TaRu3B [Pm-3m], tungsten substituting for tantalum, 1 out of 8 by GGA-PBEsol => N(E) within ~0.4 eV of E_F 0.316 states/eV per atom
YRuP [P-62m], neutral interstitial hydrogen, cell size N_atoms = 27 by vdW-DF3-opt1 => N(E) within ~0.4 eV of E_F 0.365 states/eV per atom
Ge9Si2C [P3m1] by BEEF-vdW => N(E) within ~0.4 eV of E_F 0.092 states/eV per atom
Sr2Zn3Ga4Ge [P-4m2], neutral Ge-on-Zn antisite (5-fold site), 30-atom cell by r²SCAN => N(E) within ~0.4 eV of E_F 0.288 states/eV per atom
Ta2W2MoSi10 [Fmm2] by r²SCAN => N(E) within ~0.4 eV of E_F 0.205 states/eV per atom
HfIr2In [I4/mmm], neutral vacancy on the hafnium sublattice, cell size N_atoms = 32 by GGA-PBEsol => N(E) within ~0.4 eV of E_F 0.362 states/eV per atom
MAX-phase Nb2GaC, tungsten substituting for niobium, 1 out of 16 by r²SCAN => N(E) within ~0.4 eV of E_F 0.380 states/eV per atom
MgGa3 [I4/mmm], lithium substituting for gallium (site 1 of 2), 16.7% Li substitution by optB88-vdW => N(E) within ~0.4 eV of E_F 0.353 states/eV per atom
MgLaGa2Al [I-4m2] by LDA => N(E) within ~0.4 eV of E_F 0.407 states/eV per atom
Gd2Ni8SiGe [Immm] by GGA-PBEsol => N(E) within ~0.4 eV of E_F 0.643 states/eV per atom, spin polarisation of the electronic states near the Fermi level 1.89 %, polycrystalline shear modulus in the Voigt-Reuss-Hill approximation 73.56 GPa, VRH Young's modulus 192.2 GPa, highest Γ-point phonon frequency of the simulation cell 392.1 1/cm, maximum local spin moment 6.953 Bohr magnetons
Sr2Au3Ga4Bi [P-4m2] by r²SCAN => N(E) within ~0.4 eV of E_F 0.357 states/eV per atom
WVS3Te [P3m1] by r2SCAN+D3(BJ) => N(E) within ~0.4 eV of E_F 0.227 states/eV per atom, spin polarisation of the electronic states near the Fermi level -30.72 %, maximum local spin moment 1.015 Bohr magnetons
BaLaMn2S5 [P4/mmm], P substituting for S (site 2 of 2), 1 in 20 by HSE (remark: not the ground state) => N(E) within ~0.4 eV of E_F 0.133 states/eV per atom, spin polarisation of the electronic states near the Fermi level 94.16 %, total spin magnetic moment of the cell 35 Bohr magnetons, maximum local spin moment 4.247 Bohr magnetons
IrAl3 [P6_3/mmc], lithium substituting for iridium, 12.5% Li substitution by r²SCAN => N(E) within ~0.4 eV of E_F 0.230 states/eV per atom
La8As3PSe4 [R-3m], neutral P-on-As antisite, 32-atom cell by GGA-PBEsol => N(E) within ~0.4 eV of E_F 0.428 states/eV per atom
VPd12Ag3 [P4/mmm] by r²SCAN => N(E) within ~0.4 eV of E_F 0.924 states/eV per atom
Hf3Zr3C4N2 [P-3m1], boron substituting for nitrogen, 1 out of 6 by LDA => N(E) within ~0.4 eV of E_F 0.185 states/eV per atom
Mn2Fe9Co5 [P4/mmm], nickel substituting for cobalt (site 3 of 3), 1 out of 10 by BEEF-vdW => N(E) within ~0.4 eV of E_F 0.868 states/eV per atom, spin polarisation of the electronic states near the Fermi level -1.08 %, total spin magnetic moment of the cell 68.11 Bohr magnetons, maximum local spin moment 2.550 Bohr magnetons
NiAs-type TiS, platinum substituting for titanium, 1 out of 18 by GGA-PBEsol => N(E) within ~0.4 eV of E_F 0.606 states/eV per atom
NiAs-type AlP [P63/mmc], neutral P-on-Al antisite, 72-atom cell by GGA-PBEsol => N(E) within ~0.4 eV of E_F 0.191 states/eV per atom
GeSi11C2 [Cm], nitrogen substituting for carbon (site 1 of 2), 1 out of 6 by r²SCAN => N(E) within ~0.4 eV of E_F 0.069 states/eV per atom
Fe3Co7Pd2 [Pmmm], neutral interstitial hydrogen, cell size N_atoms = 36 by r²SCAN => N(E) within ~0.4 eV of E_F 0.718 states/eV per atom, spin polarisation of the electronic states near the Fermi level -64.15 %, total spin magnetic moment of the cell 65.9 Bohr magnetons
α-SnO [P4/nmm] by OFR2 => N(E) within ~0.4 eV of E_F 0.046 states/eV per atom
Ti2MoAl5 [P4/mmm], niobium substituting for titanium (site 2 of 2), 1 out of 8 by HSE03 => N(E) within ~0.4 eV of E_F 0.449 states/eV per atom
SbGaTe3 [P-1], neutral Te vacancy (site 1 of 3), 30-atom cell by rVV10 => N(E) within ~0.4 eV of E_F 0.199 states/eV per atom
HfZrB4 [P6/mmm], titanium substituting for zirconium, 1 out of 4 by GGA-PBEsol => N(E) within ~0.4 eV of E_F 0.102 states/eV per atom
TaSn2PtSe8 [Pm] by vdW-DF2 => N(E) within ~0.4 eV of E_F 0.250 states/eV per atom
HfTaB4 [P6/mmm], vanadium substituting for hafnium, 1 out of 4 by r²SCAN => N(E) within ~0.4 eV of E_F 0.249 states/eV per atom, spin polarisation of the electronic states near the Fermi level 12.58 %
Sc3Rh2In3 [P-62m] by HISS => N(E) within ~0.4 eV of E_F 0.438 states/eV per atom
Ir2Zn2Ga [P4/mbm] by r²SCAN => N(E) within ~0.4 eV of E_F 0.263 states/eV per atom
VFe2Pt3 [P4/mmm] by r²SCAN => N(E) within ~0.4 eV of E_F 0.659 states/eV per atom, spin polarisation of the electronic states near the Fermi level -15.51 %, maximum local spin moment 3.171 Bohr magnetons
Mn2Pd9Ag [P4/mmm], neutral vacancy on the manganese sublattice, cell size N_atoms = 48 by GGA-PBEsol => N(E) within ~0.4 eV of E_F 0.990 states/eV per atom, spin polarisation of the electronic states near the Fermi level 3.78 %, total spin magnetic moment of the cell 34.14 Bohr magnetons, maximum local spin moment 3.956 Bohr magnetons